DFT results

[PBEsol] Pb3S3SeSn (Pmmm) (remark: doubtful: the cell and its end members may not have kept one structure): energy of mixing from Pb4S3Se and Sn4S3Se in the Pmmm structure = 3.442 meV/atom
[WC] PbS3SeSn3 (Pmmm) (remark: doubtful: it includes the strain energy of another functional's geometry): energy of mixing from Pb4S3Se and Sn4S3Se in the Pmmm structure = -0.317 meV/atom